compound, space group, system, theory, remark, result
bromellite (BeO), -, "defect pair of Zn on the Be site and a Be vacancy, in the lowest form on its migration path", HSE06 hybrid DFT, a rival form or path lies close; not checked against measurements, "lowest principal value of the force dipole tensor at defect charge q = -2, Fermi level at the top of the valence band (positive when it dilates the crystal) 9.8 eV; elastic dipole tensor, middle principal component, q = -2, E_F at VBM, positive if the defect expands the lattice 24.7 eV; largest principal value of the elastic dipole tensor in charge state -2 with the Fermi level at the VBM (positive for lattice expansion) 25.6 eV"
zircon-type HfSiO₄, -, "defect pair of a Si-on-Hf antisite and a Hf vacancy, in its lowest form at each charge", HSE06 hybrid DFT, the supercell may bias an open shell's anisotropy; not checked against measurements, "lowest principal value of the force dipole tensor at defect charge q = -1, Fermi level at the top of the valence band (positive when it dilates the crystal) 2.1 eV; elastic dipole tensor, middle principal component, q = -1, E_F at VBM, positive if the defect expands the lattice 11.6 eV; largest principal value of the elastic dipole tensor in charge state -1 with the Fermi level at the VBM (positive for lattice expansion) 23.4 eV"
zinc-blende GaAs, F-43m, "Pt on Ga's site, in its lowest form at each charge", HSE06 hybrid DFT, the spin is unsure, "lowest principal value of the force dipole tensor at defect charge q = +1, Fermi level at the top of the valence band (positive when it dilates the crystal) -3.7 eV; elastic dipole tensor, middle principal component, q = +1, E_F at VBM, positive if the defect expands the lattice -3.7 eV; largest principal value of the elastic dipole tensor in charge state +1 with the Fermi level at the VBM (positive for lattice expansion) 6.2 eV"
CaF₂, Fm-3m, "interstitial Co atom, in the lowest form on its migration path", DFT (PBEsol), the supercell may bias an open shell's anisotropy; not checked against measurements, "lowest principal value of the force dipole tensor at defect charge q = +1, Fermi level at the top of the valence band (positive when it dilates the crystal) 3.4 eV; elastic dipole tensor, middle principal component, q = +1, E_F at VBM, positive if the defect expands the lattice 3.4 eV; largest principal value of the elastic dipole tensor in charge state +1 with the Fermi level at the VBM (positive for lattice expansion) 9.1 eV"
cubic Y₂O₃, Ia-3, "defect pair of Zr on the Y site and an O interstitial, in its lowest form at each charge", HSE06 hybrid DFT, not checked against measurements, "lowest principal value of the force dipole tensor at defect charge q = -1, Fermi level at the top of the valence band (positive when it dilates the crystal) -2.1 eV; elastic dipole tensor, middle principal component, q = -1, E_F at VBM, positive if the defect expands the lattice 1.3 eV; largest principal value of the elastic dipole tensor in charge state -1 with the Fermi level at the VBM (positive for lattice expansion) 3.4 eV"
c-BAs, -, "defect pair of Be on the B site and C on the As site, in its lowest form at each charge", r2SCAN meta-GGA, not checked against measurements, "lowest principal value of the force dipole tensor at defect charge q = -1, Fermi level at the top of the valence band (positive when it dilates the crystal) -10.7 eV; elastic dipole tensor, middle principal component, q = -1, E_F at VBM, positive if the defect expands the lattice -8.6 eV; largest principal value of the elastic dipole tensor in charge state -1 with the Fermi level at the VBM (positive for lattice expansion) -8.6 eV"
4H-SiC, -, "defect pair of a C-on-Si antisite and a C-on-Si antisite, in its lowest form at each charge", DD-r²SCAN, not checked against measurements, "lowest principal value of the force dipole tensor at defect charge q = +1, Fermi level at the top of the valence band (positive when it dilates the crystal) -31.1 eV; elastic dipole tensor, middle principal component, q = +1, E_F at VBM, positive if the defect expands the lattice -25.9 eV; largest principal value of the elastic dipole tensor in charge state +1 with the Fermi level at the VBM (positive for lattice expansion) -10.2 eV"
rutile SnO2, P42/mnm, "In on Sn's site next to Nb on Sn's site, in its lowest form at each charge", r2SCAN meta-GGA, not checked against measurements, "lowest eigenvalue of the elastic dipole tensor in charge state 0 (positive for lattice expansion) 1.9 eV; second-largest principal component of the elastic dipole tensor for charge state 0 (positive if the defect expands the lattice) 1.9 eV; P_1 in the 0 charge state (elastic dipole principal values ordered P_1 ≥ P_2 ≥ P_3, positive for dilatation of the crystal) 3.5 eV"
beta-Ga₂O₃, C2/m, "defect pair of Be on the Ga site and Cl on the O site, in its lowest form at each charge", DD-r²SCAN, not checked against measurements, "lowest eigenvalue of the elastic dipole tensor in charge state 0 (positive for lattice expansion) -1.5 eV; second-largest principal component of the elastic dipole tensor for charge state 0 (positive if the defect expands the lattice) -1.1 eV; P_1 in the 0 charge state (elastic dipole principal values ordered P_1 ≥ P_2 ≥ P_3, positive for dilatation of the crystal) 9.0 eV"
wurtzite ZnO, P6₃mc, "defect pair of Ag on the Zn site and Al on the Zn site, in its lowest form at each charge", DD-r²SCAN, not checked against measurements, "lowest principal value of the force dipole tensor at defect charge q = +1, Fermi level at the top of the valence band (positive when it dilates the crystal) 0.3 eV; elastic dipole tensor, middle principal component, q = +1, E_F at VBM, positive if the defect expands the lattice 4.2 eV; largest principal value of the elastic dipole tensor in charge state +1 with the Fermi level at the VBM (positive for lattice expansion) 7.6 eV"
C-type Sc₂O₃, -, "defect pair of Ge on the Sc site and a Sc vacancy, in the lowest form on its migration path", HSE06 hybrid DFT, a rival form or path lies close; not checked against measurements, "lowest principal value of the force dipole tensor at defect charge q = -2, Fermi level at the top of the valence band (positive when it dilates the crystal) -0.3 eV; elastic dipole tensor, middle principal component, q = -2, E_F at VBM, positive if the defect expands the lattice 1.2 eV; largest principal value of the elastic dipole tensor in charge state -2 with the Fermi level at the VBM (positive for lattice expansion) 5.3 eV"
monoclinic ZrO2, P21/c, "Sr on Zr's site next to a vacancy of O, in its lowest form at each charge", HSE06 hybrid DFT, the supercell may bias an open shell's anisotropy; not checked against measurements, "lowest principal value of the force dipole tensor at defect charge q = -1, Fermi level at the top of the valence band (positive when it dilates the crystal) 5.1 eV; elastic dipole tensor, middle principal component, q = -1, E_F at VBM, positive if the defect expands the lattice 10.4 eV; largest principal value of the elastic dipole tensor in charge state -1 with the Fermi level at the VBM (positive for lattice expansion) 17.3 eV"